DFT (PBEsol) gives a 2D form of HfZrS₄ a CBM depth below vacuum of 5.32 eV. DFT (PBEsol) predicts that the (010) surface of Na₃Ag₂Cl₅ (space group Immm, No. 71) (d_slab = 5.5 Å) has a CBM depth below vacuum of 3.06 eV. optB88-vdW predicts that a sheet of BiScSe2Te (space group R3m) (2 layers) (remark: doubtful) has a CBM depth below vacuum of 5.95 eV. rSCAN predicts that the (010) surface of Si₃GeC₂ (space group Cc, No. 9) (d_slab = 10.1 Å) has a CBM depth below vacuum of 4.87 eV.